First-principles data

## pristine cobalt (0001) substrate, surface Co atom (bonded to H and 9 Co; level with the adsorbate-free surface's top heavy atom; one of 2 alike) beside reacted PhSH (split into C6H5S (on Co) and H (on Co)), coverage 1.19 per nm²
RPBE ΔSCF on r2SCAN+rVV10 geometries results
remark: its lab check passed, but had no case like this; its calibration, in a metal, may not carry over; other products may be lower; about the mean of a spin-split line
binding energy of the Co 2p3/2 photoemission line (zero at the Fermi level, calibrated using one measured line): 778.20 eV